Calculated properties

Within ωB97M-V/SMD//B3LYP-D4, Zn–Te bond oxidation in Zn(OH)(H2O)2-TeH (ZnTe cluster model) by aqueous Br2 (3 additional explicit water molecules, 1 M etchant, stepwise oxidation) (remark: this method missed its lab check; no saddle was found, so a constrained structure stands in for it; in ωB97M-V/SMD it lies below a neighboring minimum, so is no barrier from that side; includes the metal's uptake of water; the metal may hold too few waters) is found to have a relative Gibbs energy of TS2 (Br-Br cleavage, 25 °C, separated reactants = 0) of -86.4 kJ/mol and a Gibbs free energy of TS3 (Te-Br bond formation) relative to the separated reactants at 25 °C of -125.3 kJ/mol.
the aqueous cleavage of the Si-H bond of SiH3-H by water (helped by NH3) (3 further explicit waters, etchant at 1 mol/L, associative path) was studied in ωB97M-V/SMD//B3LYP-D4 (remark: this method missed its lab check; no saddle was found, so a constrained structure stands in for it), where its G_rel(TS2) at 25 °C (Si–H bond rupture, isolated reactants = 0) equals 94.3 kJ/mol.
Within LC-ωPBE-D3(BJ)/SMD//B3LYP-D4, the aqueous cleavage of the Ga-P bond of Ga(OH)2(H2O)-PH2 (a cluster model of GaP) by water (1 further explicit water, in pure water, hydrolysis) (remark: this method missed its lab check; in ωB97M-V/SMD it lies below a neighboring minimum, so is no barrier from that side; includes the metal's uptake of water; the metal may hold too few waters) is found to have a G_rel(TS2) at 25 °C (Ga–P bond rupture, isolated reactants = 0) of 13.8 kJ/mol.
Zr-N bond breaking by aqueous H3PO4 etchant on surface-oxidized Zr nitride (surface cluster model Zr(OH)3-NHZr(OH)3) (3 added explicit waters, c(etchant) = 1 mol/L, via initial addition of the new group to the metal) was studied in r2SCAN-D4/SMD//B3LYP-D4 (remark: this method missed its lab check; includes the metal's uptake of water; the metal may hold too few waters; forms with a further bridge, which can be much lower, were left out), where its G_rel(TS2) at 25 °C (Zr–N bond rupture, isolated reactants = 0) equals -142.5 kJ/mol.